Calculated properties

tetragonal MoSi₄W (P4/mmm)
functional: PET-OMat-S (machine-learned potential)
cell volume per atom: 13.6 Å3/atom